[r²SCAN+rVV10] lone Ti adatom at a square-microfaceted A step on Os(0001) (remark: this method missed its lab check on barriers; the program warned about an electronic state): step-descent barrier by hopping, from the upper step edge = 0.714 eV, Eex for descent of the step (from the upper edge) = 1.022 eV